Relaxed structures from a DFT study of the gas-phase ligand exchange RuF5 + AlI3 → RuF4I + AlFI2

They can include metastable forms and fragments. Learned potentials proposed many of the starting structures.

A free molecule (4 F, 1 I and 1 Ru atoms, quartet), relaxed in ωB97X-D3(BJ):
6
pbc="F F F"
Ru -0.109 0.197 -0.142
F -1.102 -0.863 -1.263
F 0.705 1.584 0.742
F -1.595 0.434 0.908
F 1.194 0.288 -1.43
I 0.907 -1.641 1.185
